First-principles data

ωB97M-V/SMD//B3LYP-D4 gives the aqueous HF + H<sub>3</sub>O⁺ etch step on an oxidized Ti nitride surface (cluster TiF<sub>3</sub>-NHTi(OH)<sub>3</sub>, Ti-N bond broken) (1 M pre-complexed etchant, +3 explicit H2O, new metal-ligand bond forms first) (remark: this method missed its lab check; the change with temperature is unreliable; the metal has fewer neighbors than in many solids, so may react far more easily than its film; the metal may hold too few waters; ωB97M-V's barriers on metals are below measured ones; forms with a further bridge, which can be much lower, were left out) a maximum Gibbs energy rise from the reactants or any minimum to a later transition state at 80 °C of 46.4 kJ/mol and a log10 of the reaction rate per bond in 1/s from the Eyring equation at 80 °C with the preassociated etchant complex at 1 M of 6.0.
RPBE//r2SCAN+rVV10 gives the reaction HI(g) → I(surface) + 1/2 H2(g) on initially bare Al(100), after adsorbing 9.4 I per nm² (1.27 nm² cell) (remark: r2SCAN+rVV10 missed its lab check; a rebuilt layer, which a real surface needn't reach) a ΔE<sub>r</sub> averaged over coverage from 0 to this value of -0.91 eV.
r2SCAN with HSE06 band edges predicts that Sc on Ta's site in Ta3N5 (Cmcm) (on the 4c site with 6 N neighbours at a mean 2.08 Å, with chemical potentials relative to the elements of -3.73 eV for Sc and -1.68 eV for Ta) (remark: a lower state may be missing; not checked against measurements) has a formation energy E<sub>f</sub> of the defect with charge +4 for a Fermi level at the top of the valence band of 0.91 eV, a formation energy E<sub>f</sub> of the defect with charge -2 for a Fermi level at the top of the valence band of 4.71 eV and a formation energy ΔE<sub>f</sub> with the Fermi level at the center of the bandgap of 2.44 eV.
B3LYP-D4/C-PCM predicts that the first reaction intermediate formed when H<sub>3</sub>PO<sub>4</sub> breaks the Sc-O bond of ScF<sub>2</sub>(H<sub>2</sub>O)-OSc(OH)<sub>2</sub>(H<sub>2</sub>O) (a model cluster for Sc<sub>2</sub>O<sub>3</sub>) in water (3 further explicit waters, etchant at 1 mol/L, a path on which the metal first binds the new group; at this point: with the bond whole and a new group other than water on the metal) has a Sc–O distance to the leaving group of 2.101 Å.
r2SCAN predicts that a Zn atom (bonded to 4 O; 3.23 Å from the defect) at an O vacancy with one H 2.3 Å away (charge -1; as H on metal; the missing O was bonded to 2 Ga and 1 Zn; the metals nearest to the vacant site are Ga at 1.6 Å, Ga at 1.8 Å, Zn at 2.5 Å, Zn at 2.9 Å and Zn at 3.3 Å) in amorphous Ga-Zn oxide (Ga:Zn = 1:5) (remark: such values missed their lab check; a learned potential made the glass; metals trap two of the electrons, and in HSE06 such forms are almost never as stable as charge +1) has a nuclear quadrupole coupling constant C_Q of ⁶⁷Zn of 22.3 MHz and an asymmetry parameter η of the electric field gradient tensor of 0.62.
r2SCAN+rVV10 predicts that monoclinic (P21/c) Hf0.25Zr0.75O2 with Al on 6.25% of the cation sites and compensating vacancies on 1.56% of the O sites (stress-free, one quasi-random Zr23Hf7Al2O63 cell) (remark: not checked against measurements) has a shortest cell edge in the pseudocubic setting of 5.125 Å, an intermediate pseudocubic lattice constant of 5.164 Å and a maximum pseudocubic lattice parameter of 5.304 Å.
r2SCAN on r2SCAN+rVV10 geometries gives a surface O atom (bonded to 3 In, and to In of the adsorbate; 0.4 Å below the adsorbate-free surface's top heavy atom) beside the adsorbed product of the step O-InMe2* + H2O → O-InMe(OH)* + CH4 (earlier: InMe3 binds at O-H and loses Me as CH4) on hydroxylated bixbyite In2O3(111), with 3.4 bridging OH per nm² (coverage 0.56 per nm²) (remark: the product may have lower forms) a Q<sub>Bader</sub> of O (ground state) of -1.28 e and an O Bader charge (core-hole state, incl. hole charge) of -0.81 e.
HSE06 predicts that the La–W complex (La<sub>Hf</sub>–W<sub>Hf</sub>) in ordered Hf<sub>0.5</sub>Zr<sub>0.5</sub>O<sub>2</sub> (Pc) (polar orthorhombic phase, Hf and Zr in alternate (001) planes, charge -2, spin 3/2, about C1 symmetry, nucleus: Zr with 7 O at 2.05 to 2.31 Å, 3.46 Å from the atom with the most spin) has a Voronoi spin population of the atom of 0.013 electrons, a s-projected spin magnetization within the atom's PAW sphere of 0.004 electrons and a N<sub>d</sub>↑ − N<sub>d</sub>↓ in the atom's PAW sphere of 0.010 electrons.
rev-vdW-DF2//r2SCAN+rVV10 predicts that the reaction O-Mn(C5H5)* + H2O + H2O → O-Mn(OH)* + CpH + H2O (co-reactant's ligand exchange; following O-H* + MnCp2 → O-Mn(C5H5)* + CpH; the grafted Mn is bonded to one O and one OH of the surface) on α-cristobalite SiO2(101) with 4.9 single silanols per nm² (1.63 nm² cell) (remark: not checked against measurements; a second program differs on some of this step's energies; the reference surface isn't in its lowest form; the reference surface relaxed to a lower form) has a reaction energy ΔE, separated reactants → separated products of 0.07 eV, an energy of reaction from isolated reactants to adsorbed products, before any product desorbs of -1.03 eV and an energy cost of releasing both volatile products from the surface into the gas phase of 1.10 eV.
transition-state theory on HSE06-D3(BJ)//r2SCAN+rVV10 with a ωB97M-V cluster correction predicts that the reaction Si-H* + SiH3(NMe2) → Si-SiH3* + HNMe2 (ligand exchange on a hydrogen-ended surface) on H/Si(100)-(2×1) with one H at each end of every dimer (computational cell spanning 1.18 nm^2) (remark: not checked against measurements) has a log_10 r for barrier crossing from the gas phase (r in s⁻¹ per unoccupied site, p = 1 Torr, T = 100 °C) of -9.4, a log_10 r for barrier crossing from the gas phase (r in s⁻¹ per unoccupied site, p = 1 Torr, T = 200 °C) of -7.3, a log_10 r for barrier crossing from the gas phase (r in s⁻¹ per unoccupied site, p = 1 Torr, T = 300 °C) of -5.9, a log_10 r for barrier crossing from the gas phase (r in s⁻¹ per unoccupied site, p = 1 Torr, T = 400 °C) of -4.9, a log10(k/s⁻¹) from the adsorbed state at 100 °C of -3.6 and a log10(k/s⁻¹) from the adsorbed state at 200 °C of -0.4.
PBEsol on HSE06 geometries gives the F–Mg complex (F<sub>O</sub>–Mg<sub>Hf</sub>) in baddeleyite-type HfO<sub>2</sub> (charge 0, spin 1/2, on the O site with 3 Hf at a mean 2.08 Å, about C1 symmetry, nucleus: O with 3 Hf at 2.04 to 2.18 Å, 2.64 Å from the atom with the most spin) (remark: this charge is never the stable one) an isotropic part of the ¹⁷O hyperfine tensor of -9.38 MHz, an electron–nuclear dipolar coupling constant T for ¹⁷O (A∥ = A<sub>iso</sub> + 2T) of -15.0 MHz and a Voronoi spin population of the atom of 0.095 electrons.
HSE06 predicts that the Fe–P complex (Fe<sub>Ga</sub>–P<sub>N</sub>) in wurtzite GaN (P6<sub>3</sub>mc) (charge +1, spin 2, about C3v symmetry, nucleus: Ga with 4 N at 1.94 to 1.99 Å, 4.76 Å from the atom with the most spin) (remark: may be spin-contaminated; the isotropic part lacks core polarization) has a principal value of A(⁶⁹Ga) closest to zero of 0.36 MHz, a gallium-69 hyperfine parameter along the principal axis of second-strongest coupling of 0.36 MHz and a largest-magnitude principal value of the ⁶⁹Ga hyperfine tensor of 1.80 MHz.
r2SCAN+rVV10 predicts that the reaction Hf-O + H2 → Hf-H + H-O of one molecule with one Hf-O bond in non-crystalline Hf<sub>2</sub>Si<sub>2</sub>O<sub>5</sub>N<sub>2</sub> (at one 1.96 Å bond picked for a low transition state, with the attacked Hf bonded to 4 O and 2 N, and the leaving O to 1 Si and 1 Hf at an angle of 131° to the bond, in the product) (remark: a learned potential made the glass; other bonds change too; the attacked bond doesn't fully break) has a partial charge of the attacked hafnium from Bader analysis of 2.50 e, a leaving O Bader charge of -1.47 e, a Bader charge on the attacking H atom of the molecule of -0.56 e and an AIM charge on the hydrogen atom being transferred of 0.66 e.
r2SCAN gives substitutional P on a Si site at the C54 TiSi<sub>2</sub>(001)/Ti-terminated TiN(111) coincidence interface (one solute atom per 1.38 nm², matched at 7:19 surface cells, rotated by 4.2°, TiN strained by -3.1% and -3.6%, with a the shortest axis and c the longest) (remark: this method missed its lab check; an idealized interface, with no sites tried inside the TiN; may not be fully relaxed; the host has moments that may be an artifact; the interface was relaxed in a higher electronic state; the conductor would break within itself first) a Δ(2γ_int) per solute atom in the Rice-Wang model, solute on the TiSi<sub>2</sub> fracture surface (negative = embrittling) of 0.05 eV and a W<sub>sep</sub>(segregated) − W<sub>sep</sub>(clean) per unit area, solute on the TiSi<sub>2</sub> fracture surface of 0.01 J/m2.
PBEsol predicts that the band of the O-H stretch of weakly hydrogen-bonded OH bonded to Al (one mode per cell) at the reacting site after the step O-H* + HfCl4 → O-HfCl3* + HCl on AlN(10-10) passivated with one OH group on every outermost Al and one H atom on every outermost N (slab model with a cell area of 0.9 nm²) (remark: the product may have lower forms) has a vibrational frequency in the harmonic approximation of 3699 cm^-1.
r2SCAN predicts that a Ga atom (bonded to 4 O; to 5 O without the defect; 2.49 Å from the defect) at an O vacancy holding one H (charge +1; as H on metal; the missing O was bonded to 2 Ga and 1 Zn; nearest metals Ga at 1.9 Å, Zn at 2.0 Å, Ga at 2.5 Å, Ga at 2.5 Å and Zn at 3.5 Å) in gallium zinc oxide (amorphous, 2 Ga per 1 Zn) (remark: not checked against measurements; a learned potential made the glass; includes a lasting rearrangement of the glass; without the cell's charged background, about 0.2 eV higher per unit of positive charge; with the core hole its sign may differ) has an initial-state contribution to the Ga 1s binding energy shift from the average over Ga atoms in the defect-free film of 0.34 eV and a defect-induced initial-state shift in the Ga 1s binding energy of the same atom of 0.44 eV.